DFT results

Si on Hf's site next to Ti on Hf's site in monoclinic HfO2 (P21/c) (charge +1, spin 1/2, about C1 symmetry, nucleus: Hf with 7 O at 2.05 to 2.23 Å, 3.71 Å from the atom with the most spin) was studied in DD-PBE0 on HSE06 geometries (remark: a lower, rearranged state exists; the isotropic part lacks core polarization), where its A_iso(¹⁷⁷Hf) equals -8.10 MHz and its axial part (A∥ − A_iso)/2 of the ¹⁷⁷Hf hyperfine tensor equals 0.26 MHz.